Simulation summary

1. a Si vacancy near the interface of SiO2 on 4H-SiC(1-100), 5.6 Å into the 4H-SiC from interface 2, at a site bonded to 4 C: HSE06 (remark: one site in one model; a metastable level; the defect moves or rebonds away from this site; this method missed its lab check; includes rebonding) vertical level above valence band of 4H-SiC (charge 0 to -1) 3.02 eV, relaxation energy after the vertical transition (charge 0 to -1) 0.96 eV, vertical level above valence band of 4H-SiC (charge -1 to 0) 1.07 eV, relaxation energy after the vertical transition (charge -1 to 0) 0.99 eV, mass-weighted displacement ΔQ between the charge states (0/-1) 9.5 amu^½ Å